monoclinic lutetium dicarbide in C2/c by r2SCAN → K_0 110 GPa